| Crystal | Symmetry | Theory | Result | measured |
|---|---|---|---|---|
| Ra2ScWO6 | #166 | hybrid DFT (HSE06) | maximum absolute site-projected moment within W spheres 0.42 μ_B | - |
| K2PaIr3O12 | C2 | hybrid DFT (HSE06) | maximum absolute site-projected moment within Ir spheres 1.03 μ_B; maximum absolute site-projected moment within O spheres 0.26 μ_B | - |
| Na2UO3 | #12 | hybrid DFT (HSE06) | maximum absolute site-projected moment within U spheres 1.67 μ_B | - |
| molysite (FeCl3) | #148 | hybrid DFT (HSE06) | maximum absolute site-projected moment within Fe spheres 4.11 μ_B; maximum absolute site-projected moment within Cl spheres 0.21 μ_B | ordered moment 4.3 μB (for Fe, 4.2 K) |
| BaSrNbO4 | #107 | hybrid DFT (HSE06) | maximum absolute site-projected moment within Nb spheres 0.27 μ_B | - |
| CoMnB2O5 | #2 | hybrid DFT (HSE06) | maximum absolute site-projected moment within Mn spheres 4.16 μ_B; maximum absolute site-projected moment within Co spheres 2.63 μ_B | - |
| Ca3VCl8 | R-3m | hybrid DFT (HSE06) | maximum absolute site-projected moment within V spheres 2.54 μ_B | - |
| CsKFe2Cl8 | C2/m | hybrid DFT (HSE06) | maximum absolute site-projected moment within Fe spheres 3.94 μ_B; maximum absolute site-projected moment within Cl spheres 0.14 μ_B | - |
| PdIn5S8 | #216 | hybrid DFT (HSE06) | maximum absolute site-projected moment within Pd spheres 0.52 μ_B | - |
| BiNiV2O8 | P-3m1 | hybrid DFT (HSE06) | maximum absolute site-projected moment within Ni spheres 1.77 μ_B; maximum absolute site-projected moment within O spheres 0.15 μ_B | - |
| Na2Cu2Si4O11 | #2 | hybrid DFT (HSE06) | maximum absolute site-projected moment within Cu spheres 0.77 μ_B | - |
| Cr3Ti(PO4)6 | #1 | hybrid DFT (HSE06) | maximum absolute site-projected moment within Cr spheres 1.71 μ_B | - |